SCAN gives hexagonal WSTe (#187) (under uniaxial strain of +2.4% in the [11-20] direction) a computed band gap of 0.00 eV.

SevenNet-l3i5 (machine-learned potential) gives orthorhombic ReNbP (#62) a formation energy of -0.61 eV per atom.

PBE+U predicts that Gd2Rh2CdSn3 (Cmcm) has a formation energy of -0.63 eV per atom.

vdW-DF-cx predicts that Ruddlesden–Popper potassium tetrafluoronickelate has a net magnetic moment of 0.29 μB per atom.